First-principles data

With r2SCAN+rVV10, we obtain for Im-3m Li(100) on Pm-3m FeNi3(100) a work of separation W_sep of 2.50 J/m^2, a shortest film–substrate distance of 2.48 Å and a ΔΦ (Li relative to FeNi3) of -1.75 eV.